First-principles data

NbWO$_{4}$ [Cmmm], (100) facet, 3.5 Å film / DFT (r2SCAN) / density of states N(E) averaged over approximately E$_{F}$ ± 0.2 eV: 0.555 states/eV per atom
TaMoC$_{2}$ [P-6m2], (11-20) facet, 5.9 Å film / DFT (PBEsol) / density of states N(E) averaged over approximately E$_{F}$ ± 0.2 eV: 0.686 states/eV per atom
bcc potassium metal, (001) facet, 7.8 Å film / WC (remark: doubtful) / density of states N(E) averaged over approximately E$_{F}$ ± 0.2 eV: 0.883 states/eV per atom
VMoN$_{2}$ [P6$_{3}$/mmc], (11-20) facet, 5.6 Å film / DFT-LDA / density of states N(E) averaged over approximately E$_{F}$ ± 0.2 eV: 0.879 states/eV per atom
ZrSnSe2S2 [P2/m], sheet, 2 layers / PBE+D3(BJ) / density of states N(E) averaged over approximately E$_{F}$ ± 0.2 eV: 0.172 states/eV per atom
TaN (tantalum mononitride), film, in (11-20) orientation,, about 10 Å thick, with W for the outermost Ta / DFT (PBE) / density of states N(E) averaged over approximately E$_{F}$ ± 0.2 eV: 0.411 states/eV per atom
NiIn$_{2}$ [I4/mcm], (101) facet, 6.3 Å film / DFT (PBEsol) (remark: doubtful) / density of states N(E) averaged over approximately E$_{F}$ ± 0.2 eV: 0.641 states/eV per atom
beta-iron monoboride, (001) facet, 4.0 Å film / DFT (PBE) / density of states N(E) averaged over approximately E$_{F}$ ± 0.2 eV: 0.365 states/eV per atom / spin polarization near the Fermi level: -42.59 % / largest on-site spin moment: 2.270 Bohr magnetons
WMoSi$_{4}$ [C2/m], (100) facet, 3.9 Å film / DFT (PBEsol) / density of states N(E) averaged over approximately E$_{F}$ ± 0.2 eV: 1.178 states/eV per atom
TiN (titanium mononitride), (110) facet, 10.4 Å film / DFT (PBE) / density of states N(E) averaged over approximately E$_{F}$ ± 0.2 eV: 0.458 states/eV per atom
NbMo, film, in (100) orientation,, about 8 Å thick, with Ta for the outermost Mo / WC (remark: doubtful) / density of states N(E) averaged over approximately E$_{F}$ ± 0.2 eV: 1.004 states/eV per atom
AuZnGa, film, in (10-10) orientation,, about 12 Å thick (on the ordered crystal's own axes) / DFT (r2SCAN) / density of states N(E) averaged over approximately E$_{F}$ ± 0.2 eV: 0.349 states/eV per atom
AgCoAl [I4mm], (110) surface, 6.1 Å film / DFT (r2SCAN) / density of states N(E) averaged over approximately E$_{F}$ ± 0.2 eV: 0.660 states/eV per atom
TiSi (titanium monosilicide) [Cmmm], (100) facet, 7.2 Å film / DFT (PBEsol) / density of states N(E) averaged over approximately E$_{F}$ ± 0.2 eV: 0.671 states/eV per atom
ZrTiN$_{2}$ [P4/mmm], (110) facet, 4.5 Å film / DFT (PBE) / density of states N(E) averaged over approximately E$_{F}$ ± 0.2 eV: 0.556 states/eV per atom
RuCuBC [Amm2] / DFT (PBEsol) / density of states N(E) averaged over approximately E$_{F}$ ± 0.2 eV: 0.451 states/eV per atom / Fermi velocity averaged over the Fermi surface: 3.514 10⁵ m/s
L11 PtAg [R-3m], (10-10) surface, 6.5 Å film / WC / density of states N(E) averaged over approximately E$_{F}$ ± 0.2 eV: 0.623 states/eV per atom
L12 NaPb$_{3}$, (111) facet, 14.0 Å film / DFT (r2SCAN) / density of states N(E) averaged over approximately E$_{F}$ ± 0.2 eV: 0.387 states/eV per atom
RuNiAgAl2 [I4mm] / DFT (PBE) / density of states N(E) averaged over approximately E$_{F}$ ± 0.2 eV: 0.385 states/eV per atom
CuSnO$_{2}$ [P4mm] / DFT (r2SCAN) / density of states N(E) averaged over approximately E$_{F}$ ± 0.2 eV: 0.297 states/eV per atom / Fermi velocity averaged over the Fermi surface: 4.352 10⁵ m/s
BaNi$_{2}$P$_{2}$ [I4/mmm], (101) facet, 3.8 Å film / WC (remark: doubtful) / density of states N(E) averaged over approximately E$_{F}$ ± 0.2 eV: 0.382 states/eV per atom
Mn$_{4}$Cu [R-3m], (10-11) facet, 4.2 Å film / DFT (PBE) (remark: doubtful) / density of states N(E) averaged over approximately E$_{F}$ ± 0.2 eV: 1.362 states/eV per atom
Mo2CoS4 [C2/m], (100) surface, 11.3 Å film / DFT (PBE) / density of states N(E) averaged over approximately E$_{F}$ ± 0.2 eV: 0.613 states/eV per atom
rock-salt ZrN [Fm-3m], (110) surface, 11.2 Å film / WC / density of states N(E) averaged over approximately E$_{F}$ ± 0.2 eV: 0.402 states/eV per atom